DFT results

optB88-vdW//rev-vdW-DF2 predicts that CH2OH* on p-cymene-precovered Ru(10-15) (0.6 cymene/nm²) (1.69 nm² cell, cymene: p-cymene) (remark: the same calculation in rev-vdW-DF2 missed its lab check on clean surfaces; the search may have missed a lower arrangement of the layer; the clean surface's cell may differ in width) has a change in adsorption energy relative to the clean surface (positive = weaker binding) of -0.02 eV. rev-vdW-DF2 predicts that NH3 on acac-precovered Mo(321) (1.8 acac/nm²) (1.67 nm² cell, acac: acetylacetonate) (remark: this method missed its lab check on clean surfaces; the layer has a lower arrangement that the search missed; the clean surface's cell may differ in width) has a change in adsorption energy relative to the clean surface (positive = weaker binding) of 0.02 eV.